First-principles data

Crystal; Case; Theory; Remark; O K-edge XANES peak height (absolute cross section, peak 1 of 2) [Mb]; O K-edge XAS intensity at the top of peak 2 of 2 (as a cross section) [Mb]
non-crystalline In–Ga–Zn oxide with [In]:[Ga]:[Zn] = 2:3:1; mean spectrum of 8 random O atoms, defect-free, quenched sample 5, 1 eV broadening, energy scale calibrated to ZnO's measured peak; LAK with a full core hole on r2SCAN geometries; "not checked against measurements; a learned potential made the glass"; 0.96; 0.77